Simulation summary

MEAM (force field) run on MnFe (space group Pm-3m, no. 221) finished: bulk modulus = 155 GPa
MACE-MPA-0 (machine-learned potential) run on Fe2Co3Pd3 (space group Fmmm, no. 69) finished: bulk modulus = 173 GPa
r²SCAN run on Pb3STe2 (space group P-3m1, no. 164) finished: bulk modulus = 46 GPa
GFN1-xTB (tight binding) run on SnGe (space group P63/mmc) (remark: doubtful: it relaxed to a cell whose proportions differ from the given one's by over 8%) finished: bulk modulus = 98 GPa